Simulation summary

## HfRhIn5 (P4/mmm)
r²SCAN results
mean Bader charge (Hf): 1.19 e
mean Bader charge (Rh): -0.94 e
mean Bader charge (In): -0.05 e

## C15H11Cl2NO2 (P-1)
r2SCAN+rVV10 results
electron effective mass: 4.30 electron masses

## C15H12F2O2 (P-1)
r2SCAN+rVV10 results
nearest neighbours (C–H): 1.08 Å
nearest neighbours (C–O): 1.23 Å
nearest neighbours (C–F): 1.34 Å
nearest neighbours (C–C): 1.38 Å

## La5Ru2Sb (I4/mcm)
r²SCAN results
field gradient Vzz (Ru): -2.12 ×10²¹ V/m²
field gradient's asymmetry (Ru): 0.43
quadrupole coupling size (Ru): 23.5 MHz
highest NQR line (Ru): 6.82 MHz
field gradient Vzz (Sb): -0.92 ×10²¹ V/m²
field gradient's asymmetry (Sb): 0.00